First-principles data

1. V3NiIr2Ga2Al (Amm2), 193Ir Mössbauer spectrum: DFT-r2SCAN quadrupole splitting (Ir) -0.32 mm/s, field gradient Vzz (Ir) -1.92 ×10²¹ V/m², field gradient's asymmetry (Ir) 0.63
2. hexagonal perovskite barium nickel trioxide, La$_\text{Ba}$ center, at the defect's most favorable μ limit: r2SCAN with HSE06 band edges (remark: further charges may be stable) formation energy with Fermi level at valence band top (charge +1) -1.34 eV, formation energy with Fermi level at valence band top (charge 0) 1.06 eV
3. IrNi$_2$Mn (P4/mmm, no. 123), 193Ir Mössbauer effect: DFT-r2SCAN quadrupole splitting (Ir) -0.53 mm/s, field gradient Vzz (Ir) -3.46 ×10²¹ V/m², field gradient's asymmetry (Ir) 0.00
4. Zr$_6$BCl$_{14}$ (Cmce, no. 64): DFT-r2SCAN nearest neighbours (Zr–B) 2.30 Å, nearest neighbours (Zr–Cl) 2.51 Å
5. orthorhombic lanthanum yttriate, V$_\text{La}$ center, at the defect's most favorable μ limit: r2SCAN with HSE06 band edges formation energy with Fermi level at valence band top (charge +1) 3.16 eV, formation energy with Fermi level at valence band top (charge -1) 5.60 eV, formation energy with Fermi level at valence band top (charge -3) 8.44 eV
6. IrSrF$_6$ (R$\bar{3}$, no. 148): DFT-r2SCAN quadrupole coupling size (Ir) 911 MHz, highest NQR line (Ir) 455 MHz
7. CdMgGe$_2$As$_4$ (I$\bar{4}$, no. 82), Ge$_\text{Mg}$ center: DFT-HSE06 transition level above valence band (+2/+1) 0.73 eV, transition level below conduction band (+2/+1) 0.38 eV, transition level above valence band (+1/0) 0.86 eV, transition level below conduction band (+1/0) 0.25 eV
8. MgZn2(AsO4)2 (P21/c), V on Mg's site: r2SCAN with HSE06 band edges (remark: further charges may be stable) transition level above valence band (+3/+2) 0.55 eV, transition level below conduction band (+3/+2) 4.34 eV, transition level above valence band (+2/+1) 1.80 eV, transition level below conduction band (+2/+1) 3.09 eV, transition level above valence band (+1/0) 3.68 eV, transition level below conduction band (+1/0) 1.21 eV